DFT results

cubic Pb<sub>2</sub>SnTiO<sub>6</sub> in Fm-3m by MACE-MPA-0 (machine-learned potential) => relative energy E<sub>rel</sub> (reference: P4mm structure) 21.52 meV atom⁻¹
rhombohedral Li<sub>2</sub>Pd<sub>3</sub>SC<sub>8</sub> in R-3m by DFT-PBE => mass per unit volume 3.321 g/cm^3, avg. NN distance r<sub>NN</sub> 1.870 angstrom, unit cell dimension a 5.863 angstrom, lattice constant c 23.25 angstrom, average distance from the C site to its first coordination shell 1.909 angstrom
cubic WNi<sub>2</sub>Al in Fm-3m by DFT (LDA) => bulk modulus K 247 GPa
hexagonal ZrTaNb<sub>2</sub>N<sub>4</sub> in P-6m2, -3% axial strain in the [0001] direction by DFT-r2SCAN => ⟨ε<sub>⊥</sub>⟩ 0.648 %
rhombohedral GaSbTe<sub>3</sub> in R3m by PBE+D3(BJ) (remark: doubtful) => lattice constant c 29.10 angstrom
tetragonal Pb<sub>2</sub>TiTaO<sub>6</sub> in P4/mmm by rev-vdW-DF2 => calculated energy gap 0.00 eV
tetragonal SnSi<sub>2</sub>Ge<sub>3</sub> in I-4m2, +3% isotropic strain within the (001) plane by DFT-r2SCAN (remark: doubtful) => ΔE vs. the undeformed cell 16.79 meV atom⁻¹
orthorhombic Ti<sub>2</sub>Nb<sub>3</sub>CN<sub>4</sub> in Immm, +1.2% isotropic strain within the (010) plane by DFT-PBEsol (remark: doubtful) => ΔE vs. the undeformed cell 6.387 meV atom⁻¹
orthorhombic As<sub>2</sub>O<sub>3</sub> in Fdd2 by DFT-PBEsol => hole effective mass (harmonic mean over directions) 1.324 mₑ
tetragonal Ta<sub>2</sub>W<sub>2</sub>Mo in I4mm, +1% isotropic strain within the (001) plane by DFT-PBE => (001) out-of-plane strain -0.787 %
triclinic NaH<sub>2</sub>Sb<sub>3</sub>O<sub>9</sub> in P-1 by SevenNet-l3i5 (machine-learned potential) => ΔH<sub>f</sub> -1.24 eV per atom
tetragonal TiWO<sub>5</sub> in I4mm, using the SnWO<sub>5</sub> cell parameters by DFT-r2SCAN => calculated energy gap 0.98 eV